Formula & Space group & Case & Method & Remark & Result \\
\hline
the reaction NO* → N* + O* on Cu(111) & - & - & rev-vdW-DF2 & this method missed its lab check & forward activation barrier from the adsorbed reactant 1.55 eV \\
a-SiO$_2$ functionalized with OH at 4.1 groups/nm² & - & C atom (in C2H5Ga; bonded to 2 H, C and Ga) of the adsorbed product of the step O-H* + O-GaEt2* → (O)2GaEt* + C2H6 (earlier: GaEt3 binds at O-H and loses Et as C2H6), adsorbate coverage of 0.69 per nm² & r2SCAN ΔSCF on r2SCAN+rVV10 geometries & its lab check passed, but had no case like this; one small patch, and a learned potential made the glass; the surface is metastable, as it has a lower form; the product may have lower forms & carbon 1s ionisation energy referred to the adsorbate-free surface's vacuum level after calibration against a single measured line 290.50 eV \\
wz-AlN with a cation-site Sc concentration of 8.33% & - & fully relaxed Al$_{44}$Sc$_4$N$_{48}$ supercell, one special quasi-random structure & DFT-LDA & the same calculation in r2SCAN+rVV10 missed its lab check & high-frequency dielectric constant perpendicular to the c axis 4.68; optical dielectric constant along the c-axis 4.92 \\
near-interface O vacancy in a-Al$_2$O$_3$/β-Ga$_2$O$_3$($\bar{2}$01) & - & 1.1 Å into the β-Ga2O3 from interface 1, total charge 0, reaction: the O vacancy + H2 → 2 H on its cations & HSE06 hybrid DFT & one path at one site in one model; not checked against measurements & activation barrier in the forward direction 0.25 eV; E$_{TS}$ − E$_{FS}$ 1.25 eV; E$_{FS}$ − E$_{IS}$ -1.00 eV \\
aqueous Si–N cleavage of the Si(NH$_2$)$_3$-NH$_2$ cluster model of SiN_x with water as the reactant and NH$_3$ as the promoter & - & plus 3 explicit H2O, etchant conc. 1 M, proceeding associatively & r2SCAN-D4/SMD//B3LYP-D4 & this method missed its lab check; ωB97M-V's Si-N barriers are far below those from measured etch rates & Gibbs free energy barrier at 25 °C (largest rise from the reactants or any preceding minimum) 51.9 kJ mol⁻¹; log10 of the per-bond transition state theory rate in s⁻¹ at 25 °C in 1 M etchant 3.7 \\
4H-SiC & - & H in an interstitial position adjacent to a substitutional P impurity at the C site (H$_{\mathrm{i}}$–P$_{\mathrm{C}}$), 4H polytype, charge +1, spin 1/2, on the hexagonal site of C, about Cs symmetry, nucleus: H with 1 P at 1.72 Å and 1 Si at 1.95 Å, part of the defect and with the most spin & HSE06 hybrid DFT & this charge is never the stable one & smallest-magnitude principal value of the ¹H hyperfine tensor 793 MHz; intermediate-magnitude principal value of the ¹H hyperfine tensor 796 MHz; ¹H principal hyperfine coupling constant (largest in magnitude) 801 MHz \\
one extra H2O molecule (intact or dissociated into two OH groups) in a-InGaZnO$_4$ (cooling rate 270 K/ps) & - & mean over sites beside voids, Fermi level at the conduction band minimum, against water vapour & DD-PBE0 & a learned potential made the glass; not checked against measurements, and a related check on crystals missed; without dispersion & formation energy (charge 0, as two hydroxyls) -1.41 eV; formation energy (charge 0, as a whole molecule) -0.70 eV \\
amorphous Si3N4 with 4.3 NH2 and 4.3 NH per nm² & - & reaction N-H* + Ru(EtCp)(dmpd) → N-Ru(EtCp)* + Hdmpd (Ru(EtCp)(dmpd) = (2,4-dimethylpentadienyl)(ethylcyclopentadienyl)ruthenium) at a full inhibitor layer of acetylacetone (enol) (bound by Hacac + NH2* → C5H7O2* + NH3; 3.4 per nm²), 1.16 nm² cell, gas at 10 Pa & transition-state theory on optB88-vdW//r2SCAN+rVV10 & not checked against measurements; from a constrained structure, not a true saddle; its edge-sharing tetrahedra may be unusually reactive; one patch of a glass that a learned potential made; other bonds change too; the slab has a lower form; with estimated vibrations & Arrhenius activation energy for reaction from the adsorbed state (250 °C) 5.84 eV; log10 of the first-order rate constant for reaction of the adsorbed species, in s⁻¹, at 250 °C -42.0; base-10 logarithm of the reactive sticking coefficient, 250 °C -52.9 \\
N_O in a-In$_2$O$_3$ & - & on the site of a host O formerly bound to In (2.09 Å), In (2.14 Å), In (2.21 Å) and In (2.27 Å) & DD-PBE0 & a learned potential made the glass; not checked against measurements, and a related check on crystals missed; a single hole may be bound too weakly; one site in one model & U_eff -0.79 eV \\
an isolated pair of neutral In and Ir atoms & - & lowest electronic state found, relative to the separate atoms & scalar-relativistic MP2 & not checked against measurements & interaction energy ΔE$_{int}$ at 0.9 Å 465.1 eV; interaction energy ΔE$_{int}$ at 1 Å 293.5 eV \\
In-Ga-Zn oxide (amorphous, 1:1:2 metal atomic ratio) & - & Zn atom (neighbours O at 2.03, 2.03, 2.07, 2.19 and 2.23 Å; H at 1.78 Å; nearest metal In at 3.13 Å; 1.78 Å from the defect) at interstitial H (charge 0; as H on metal; nearest metals Zn at 1.8 Å, Ga at 2.7 Å, Zn at 2.9 Å, In at 2.9 Å and In at 3.2 Å) & LAK on r2SCAN geometries & a learned potential made the glass; the structure isn't a minimum in HSE06; the isotropic part lacks core polarization; this form is never the stable one in HSE06 & contact hyperfine coupling to the Zn-67 nucleus -4.4 MHz; smallest-magnitude ⁶⁷Zn A-tensor principal component -14.6 MHz; intermediate-magnitude principal value of the ⁶⁷Zn hyperfine tensor -16.2 MHz; principal value of A(⁶⁷Zn) with the largest magnitude 17.4 MHz \\
third transition state in the aqueous cleavage of the Si-Si bond of SiH2(SiH3)-SiH3 (a cluster model of silicon) by HO2⁻ (keeping its O-O bond) & - & 3 further explicit waters, etchant at 1 mol/L, associative path; at this point: H transfer & ωB97M-V/SMD//B3LYP-D4 & - & IAO-derived charge of the silicon center 0.84 e; partial charge on the leaving silicon from intrinsic atomic orbital analysis -0.09 e \\
amorphous Si4O5N2 & - & one H2O molecule, at one cell's bottleneck, in a ring of 6 Si, 3 N and 3 O atoms, centred 1.77 Å from the nearest atom of the undisturbed glass, closest contact H to N 1.87 Å & transition-state theory on r2SCAN+rVV10 & not checked against measurements; a learned potential made the glass; may hold only below about 10^2 Pa; for the intact gas, which may also react with the glass; uncertain by an order of magnitude or more; a real film may be far more permeable & log₁₀ gas permeability in mol·m/(m²·s·Pa), that cell, dilute limit, 25 °C -24.1 \\
dangling bond on a Ga atom back-bonded to two As and one O, near the interface between Al$_2$O$_3$ and GaAs(001) terminated by Ga & - & 0.5 Å into the GaAs from interface 2, the lower cation-terminated (001) face of GaAs against Al2O3, total charge 0, reaction: Ga• + HF → Ga-F + H & HISS & one path at one site in one model; the released atom ends up bonded, not free; not checked against measurements & ΔE$_{IS}$ vs. DB⁰ + HF(g) 0.22 eV; E$_{TS}$ − E(DB⁰) − E(HF, gas) 0.32 eV; energy of the final state with respect to the neutral dangling bond plus free HF -1.12 eV; E(separated products) − E(separated reactants) 0.35 eV \\
rutile cell of 8 TiO$_2$ formula units with 2 Ti replaced with Y and 1 O atom removed & - & most stable configuration found, (101)-oriented film coherently strained on RuO$_2$, P1 symmetry, axes of the ideal rutile cell, monodomain, 0 K, fixed strain & DFT (PBEsol) & the same calculation in r2SCAN+rVV10 missed its lab check; the rutile cell is partly reconstructed; the cell is polar, so this may be a frozen ferroelectric's response; undoped rutile TiO2 comes out much too soft & ΔD/(ε$_0$ ΔE) normal to the film between E = ±1 MV/cm 48.9; induced polarization along the film normal at E = 1 MV/cm (stiffer bias polarity) 4.18 μC cm⁻²; dielectric energy storage density under 1 MV/cm perpendicular to the film for the stiffer field sign 2.08 J/cm³ \\
GaN & #186 & ordered alloy formed by replacing 1 out of every 6 Ga atoms with In, wurtzite phase, neutral Ga$_5$InN$_6$ cell with P31m symmetry, sheared on the (10$\bar{1}$0) plane in the [$\bar{1}$2$\bar{1}$0] direction, all other stresses relaxed to zero & DFT (PBEsol) & - & true shear stress at a shear strain of 1.4% 1.32 GPa; true shear stress at a shear strain of 3.5% 3.31 GPa; true shear stress at a shear strain of 7% 6.47 GPa; true shear stress at a shear strain of 10.5% 9.38 GPa; true shear stress at a shear strain of 14% 11.9 GPa; true shear stress at a shear strain of 17.5% 14.0 GPa \\